Simulation summary

[r2SCAN+rVV10] clean 2×1-reconstructed Si(001) surface with one Ge atom at the nearest like surface site to which the reaction site is not bonded, reaction SiH3CH3(g) → SiH2CH3* + H* (dissociative adsorption) at the two atoms of one dimer (bare Si and bare Si), surface supercell of 2.36 nm²: length of the new Si-Si bond in the product = 2.34 Å, length of the new H-Si bond in the product = 1.49 Å
[transition-state theory on RPBE with PBEsol's prefactor] individual copper adatom on a two-monolayer pseudomorphic ruthenium film on Rh(111) (remark: not checked against measurements; the added element's arrangement is assumed; only a scale, as the barrier is under 3 kT): rate per path of hopping in the easiest direction (100 °C) = 1.1e+11 s⁻¹, rate per path of hopping in the easiest direction (250 °C) = 2.5e+11 s⁻¹, rate per path of hopping in the easiest direction (400 °C) = 4e+11 s⁻¹
[PBEsol ΔSCF on r2SCAN+rVV10 geometries] p(2×1)-O/Mo(110) (0.5 ML, threefold hollow), surface O atom (bonded to 3 Mo, and to Si of the adsorbate; 0.3 Å above the adsorbate-free surface's top heavy atom) beside reacted SiH3(NMe2) (split into C2H8NSi (on Mo and O) and H (on Mo)), adsorption density 0.89 nm⁻² (remark: its lab check passed, but had no case like this; other products may be lower): core-level O 1s binding energy (from the Fermi level, calibrated to one measured line) = 531.93 eV
[PBEsol + Boltzmann transport with a constant relaxation time] RuSn2 (I4/mcm), r2SCAN structure (remark: the same calculation in r2SCAN missed its lab check on Hall coefficients for a constant mean free path; a component's sign depends on the scattering that is assumed): ordinary weak-field Hall coefficient at 295 K (negative if electron-like) (field along a) = 1.70 ×10⁻¹⁰ m³/C, ordinary weak-field Hall coefficient at 295 K (negative if electron-like) (field along c) = 0.850 ×10⁻¹⁰ m³/C, ordinary weak-field Hall coefficient at 295 K (negative if electron-like) (averaged over directions) = 1.42 ×10⁻¹⁰ m³/C